| Formula | Case | Functional | Remark | Energy difference between polarization states (up minus down) [J m⁻²] |
|---|---|---|---|---|
| short-circuited Ru(0001)/ZrO2(111)/Ru(0001) capacitor with a polar Pca2_1 film | 6 cation planes thick, hcp Ru strained to fit the film, abrupt single-domain model, polarization counted from cubic fluorite, with 1/2 O added for each outermost cation at its top interface | PBEsol with a finer k-mesh on r²SCAN+rVV10 geometries | not checked against measurements | -0.52 |
| a shorted capacitor of polar (Pca21) ZrO2 (001) between Ti-ended TiN(111) electrodes | 8 cation planes thick, rock-salt TiN strained to fit the film, abrupt single-domain model, polarization counted from cubic fluorite, with 1/2 H added for each outermost cation at its top interface | PBEsol on r²SCAN+rVV10 geometries | not checked against measurements | -0.14 |